compound	system	method	remark	result
gaseous W(CO)5(thf)	name: pentacarbonyl(tetrahydrofuran)tungsten	G0W0@ωB97X-D3(BJ)//ωB97X-D3(BJ)	not checked against measurements	binding energy of occupied level 25 (counted from the highest, with levels of like energy grouped) 26.0 eV; binding energy of occupied level 26 (counted from the highest, with levels of like energy grouped) 33.0 eV; binding energy of occupied level 27 (counted from the highest, with levels of like energy grouped) 34.0 eV
gaseous IrCp(PF3)	name: (cyclopentadienyl)(trifluorophosphine)iridium	G0W0@ωB97X-D3(BJ)//ωB97X-D3(BJ)	not checked against measurements; a ground state's spin is unsure	binding energy of occupied level 25 (counted from the highest, with levels of like energy grouped) 18.9 eV; binding energy of occupied level 26 (counted from the highest, with levels of like energy grouped) 22.1 eV; binding energy of occupied level 27 (counted from the highest, with levels of like energy grouped) 23.2 eV; binding energy of occupied level 28 (counted from the highest, with levels of like energy grouped) 27.7 eV; binding energy of occupied level 29 (counted from the highest, with levels of like energy grouped) 37.7 eV; binding energy of occupied level 30 (counted from the highest, with levels of like energy grouped) 39.2 eV
gaseous Rh(Me-amd)(cod)	name: (1,5-cyclooctadiene)(N,N'-dimethylacetamidinato)rhodium	G0W0@ωB97X-D3(BJ)//ωB97X-D3(BJ)	not checked against measurements	binding energy of occupied level 25 (counted from the highest, with levels of like energy grouped) 19.2 eV; binding energy of occupied level 26 (counted from the highest, with levels of like energy grouped) 20.9 eV; binding energy of occupied level 27 (counted from the highest, with levels of like energy grouped) 21.1 eV; binding energy of occupied level 28 (counted from the highest, with levels of like energy grouped) 21.8 eV; binding energy of occupied level 29 (counted from the highest, with levels of like energy grouped) 22.7 eV; binding energy of occupied level 30 (counted from the highest, with levels of like energy grouped) 23.7 eV
gaseous Pt(NH2)(acac)	name: (acetylacetonato)(amido)platinum	G0W0@ωB97X-D3(BJ)//ωB97X-D3(BJ)	not checked against measurements	binding energy of occupied level 25 (counted from the highest, with levels of like energy grouped) 26.1 eV; binding energy of occupied level 26 (counted from the highest, with levels of like energy grouped) 31.8 eV